compound  system  theory  remark  length of the activated jump [Å]  largest net host-atom displacement for the hop across the barrier [Å]  ETS − E(shallower site) for that single hop at coarser settings [eV]  saddle-point energy of that single hop relative to its lower-energy endpoint (lower-precision settings) [eV]
Sc₂O₃ glass  one H2 molecule, at one cell's bottleneck, in a ring of 3 Sc and 3 O atoms, centred 1.8 Å from the nearest atom of the undisturbed glass, closest contact H to Sc 1.94 Å  r2SCAN+rVV10  a learned potential made the glass; for the intact gas, which may also react with the glass  3.6  0.8  1.12  1.23